DFT results

Crystal; Case; Functional; ZPE [kJ mol⁻¹]; Coordination number of the Fe center
aqueous [Fe(C2O4)3]³⁻; "distorted octahedral, sextet, ligand bound by 6 carboxyl O; ligand, in any protonation state: oxalate"; B3LYP-D4/C-PCM with no outer waters; 205.8; 6